Calculated properties

We ran LDA on a neutral Se-on-W antisite in WSe2 (space group P63/mmc) (under -1.2% of biaxial strain in the (0001) plane, 24-atom cell, W-rich) (remark: doubtful: it includes the strain energy of another functional's geometry) and found that its defect formation enthalpy ΔHf is 5.94 eV.
We ran PBEsol on a neutral native Si interstitial (Si_i) in CdO4SiZn (space group I212121, orthorhombic) (calculated in a cell of 28 atoms) and found that its largest atomic shift in the host crystal is 1.322 angstrom.
When Cd3S2Se3TeZn3 (space group Cm, monoclinic) is calculated with PBEsol, the density is 5.377 g/cc, the mean NN distance is 2.459 angstrom, the unit cell dimension a is 7.102 angstrom, the b-axis lattice constant is 12.32 angstrom, the c-axis length is 7.185 angstrom and the conventional unit cell angle β is 109.1 deg.
We ran PBE0@PBE on LiNaNbO6Ta (space group R3, rhombohedral) and found that its theoretical VBM–CBM gap is 6.91 eV.
We ran PBEsol on O6Pb2RuZr (space group I4/m, tetragonal) and found that its electronic density of states near the Fermi level (within about 0.4 eV) is 0.319 states/eV per atom, its spin polarization around the Fermi energy is -53.44 % and its max. atomic spin moment ms is 1.353 μB.
When the (100) face of O2Zr (space group Pca21, orthorhombic) (thickness t = 10.6 Å) is calculated with AM05, the ionisation energy is 6.80 eV.
We ran r2SCAN+rVV10 on O-site P (P_O) in pyrite-type AlHO2 (1 of 16 replaced) and found that its total spin moment per cell is 1 μB and its max. atomic spin moment ms is 0.183 μB.
We ran vdW-DF-cx on Hf2N5Ti2V (space group Imm2, orthorhombic) and found that its theoretical VBM–CBM gap is 0.00 eV.
We ran PBEsol on the (11-20) face of AlGaNP (space group P3m1, trigonal) (thickness t = 7.0 Å) and found that its electron affinity (EA) is 4.28 eV.
We ran PBE+D3(BJ) on Cd2MgO2S2Zn (space group Amm2, orthorhombic) and found that its theoretical VBM–CBM gap is 1.27 eV.
We ran PBE+D3(BJ) on Se-site S (S_Se) (site 3 of 4) in HfSe8Sn3 (space group P2/m, monoclinic) (1 of 16 replaced) and found that its substitutional energy is -0.21 eV.
As measured, bulk AsGa (F-43m) has a band gap of 1.4 eV (300 K). When the (11-20) face of WZ AsGa (thickness t = 8.0 Å) is calculated with HSE06, the theoretical VBM–CBM gap is 2.06 eV.